First-principles data

full-Heusler Fe₂SiTi, compare: mixture by RPBE against the same mixture => E_RPBE(compound) − E_RPBE(competing-phase mixture) -112 meV atom⁻¹